First-principles data

When La$_6$Sb$_3$Se$_2$S [C2/m] is calculated with r2SCAN+rVV10, the La 5d PDOS per atom integrated over occupied states is 2.0, the La 4f PDOS per atom integrated over occupied states is 0.2, the occupied La 4f band centre relative to E$_F$ is -2.08 eV, the Sb 5s PDOS per atom integrated over occupied states is 1.5, the occupied Sb 5s band centre relative to E$_F$ is -9.16 eV and the Sb 5p PDOS per atom integrated over occupied states is 3.7.
When C$_7$H$_{12}$Ag$_3$N$_3$O$_6$S [P$\bar{1}$] is calculated with r2SCAN+rVV10, the Ag 4d PDOS per atom integrated over occupied states is 9.8, the DOS-weighted average of E − E$_{VBM}$ over occupied Ag 4d states is -2.94 eV, the C 2p PDOS per atom integrated over occupied states is 2.6, the DOS-weighted average of E − E$_{VBM}$ over occupied C 2p states is -5.60 eV, the O 2p PDOS per atom integrated over occupied states is 4.8 and the DOS-weighted average of E − E$_{VBM}$ over occupied O 2p states is -4.14 eV.
We ran r²SCAN on PbPdTeO$_6$ [P$\bar{3}$1c] and found that its Te 5s PDOS per atom integrated over occupied states is 0.8, its DOS-weighted average of E − E$_{VBM}$ over occupied Te 5s states is -9.86 eV, its Te 5p PDOS per atom integrated over occupied states is 1.3, its DOS-weighted average of E − E$_{VBM}$ over occupied Te 5p states is -5.74 eV, its O 2p PDOS per atom integrated over occupied states is 4.9 and its DOS-weighted average of E − E$_{VBM}$ over occupied O 2p states is -3.16 eV.
When Tb4Si3S12 [P21/c] is calculated with r²SCAN, the Tb 5d PDOS per atom integrated over occupied states is 1.7, the Si 3p PDOS per atom integrated over occupied states is 2.2, the S 3p PDOS per atom integrated over occupied states is 4.7 and the DOS-weighted average of E − E$_{VBM}$ over occupied S 3p states is -2.23 eV.
When intermetallic Sr$_2$AgGa$_4$Sn$_3$ [P$\bar{4}$m2] is calculated with r²SCAN, the Sn 5s PDOS per atom integrated over occupied states is 1.3, the occupied Sn 5s band centre relative to E$_F$ is -7.93 eV, the Sn 5p PDOS per atom integrated over occupied states is 2.9 and the occupied Sn 5p band centre relative to E$_F$ is -3.51 eV.
We ran r²SCAN on intermetallic YMnGa$_4$ [Pmma] and found that its Y 4d PDOS per atom integrated over occupied states is 2.2, its occupied Y 4d band centre relative to E$_F$ is -2.57 eV, its Mn 3d PDOS per atom integrated over occupied states is 5.8, its occupied Mn 3d band centre relative to E$_F$ is -2.38 eV, its Ga 4s PDOS per atom integrated over occupied states is 1.1 and its occupied Ga 4s band centre relative to E$_F$ is -6.49 eV.
When K$_2$Sb$_2$(SO$_4$)F$_6$ [P2$_1$/c] is calculated with r²SCAN, the S 3p PDOS per atom integrated over occupied states is 1.2, the DOS-weighted average of E − E$_{VBM}$ over occupied S 3p states is -6.17 eV, the O 2p PDOS per atom integrated over occupied states is 4.9, the DOS-weighted average of E − E$_{VBM}$ over occupied O 2p states is -2.98 eV, the F 2p PDOS per atom integrated over occupied states is 5.6 and the DOS-weighted average of E − E$_{VBM}$ over occupied F 2p states is -3.54 eV.
We ran r²SCAN on CaNi2Rh3 [P6/mmm] and found that its Ni 3d PDOS per atom integrated over occupied states is 8.8, its occupied Ni 3d band centre relative to E$_F$ is -1.68 eV, its Rh 4d PDOS per atom integrated over occupied states is 8.4 and its occupied Rh 4d band centre relative to E$_F$ is -2.57 eV.
When AgAsOF$_4$ [P2$_1$/c] is calculated with r²SCAN, the O 2p PDOS per atom integrated over occupied states is 4.9, the DOS-weighted average of E − E$_{VBM}$ over occupied O 2p states is -3.79 eV, the F 2p PDOS per atom integrated over occupied states is 5.6 and the DOS-weighted average of E − E$_{VBM}$ over occupied F 2p states is -4.59 eV.
We ran r2SCAN+rVV10 on the yttrium bismuth selenide Y$_3$BiSe$_6$ [P2$_1$/m] and found that its Y 4d PDOS per atom integrated over occupied states is 1.7, its Bi 6s PDOS per atom integrated over occupied states is 2.0, its DOS-weighted average of E − E$_{VBM}$ over occupied Bi 6s states is -10.32 eV, its Bi 6p PDOS per atom integrated over occupied states is 2.2, its Se 4p PDOS per atom integrated over occupied states is 4.7 and its DOS-weighted average of E − E$_{VBM}$ over occupied Se 4p states is -1.91 eV.
We ran r²SCAN on intermetallic Ba$_8$RhPd$_2$Pt [Cmmm] and found that its Pt 5d PDOS per atom integrated over occupied states is 9.5 and its occupied Pt 5d band centre relative to E$_F$ is -2.79 eV.
When TiIrPtAl [I-4m2] is calculated with r²SCAN, the Al 3p PDOS per atom integrated over occupied states is 2.4 and the occupied Al 3p band centre relative to E$_F$ is -4.50 eV.
We ran r2SCAN+rVV10 on the scandium bismuth antimonide Sc$_4$Bi$_3$Sb [P2/c] and found that its Sb 5s PDOS per atom integrated over occupied states is 1.6, its occupied Sb 5s band centre relative to E$_F$ is -9.54 eV, its Sb 5p PDOS per atom integrated over occupied states is 4.0 and its occupied Sb 5p band centre relative to E$_F$ is -2.70 eV.
When the lanthanum magnesium rhodium silicide LaMgRh$_2$Si$_2$ [P$\bar{3}$m1] is calculated with r²SCAN, the La 5d PDOS per atom integrated over occupied states is 2.2, the occupied La 5d band centre relative to E$_F$ is -2.18 eV, the La 4f PDOS per atom integrated over occupied states is 0.1, the occupied La 4f band centre relative to E$_F$ is -1.60 eV, the Rh 4d PDOS per atom integrated over occupied states is 8.5 and the occupied Rh 4d band centre relative to E$_F$ is -3.04 eV.
We ran r²SCAN on Ti4SiC2 [Cmcm] and found that its Ti 3d PDOS per atom integrated over occupied states is 2.8, its occupied Ti 3d band centre relative to E$_F$ is -2.30 eV, its Si 3p PDOS per atom integrated over occupied states is 3.1, its occupied Si 3p band centre relative to E$_F$ is -2.99 eV, its C 2p PDOS per atom integrated over occupied states is 3.4 and its occupied C 2p band centre relative to E$_F$ is -3.27 eV.
When Rb$_2$AsI$_5$ [I4mm] is calculated with r2SCAN+rVV10, the Rb 4p PDOS per atom integrated over occupied states is 6.0, the DOS-weighted average of E − E$_{VBM}$ over occupied Rb 4p states is -10.23 eV, the As 4s PDOS per atom integrated over occupied states is 1.9, the DOS-weighted average of E − E$_{VBM}$ over occupied As 4s states is -10.08 eV, the As 4p PDOS per atom integrated over occupied states is 2.7 and the I 5p PDOS per atom integrated over occupied states is 5.4.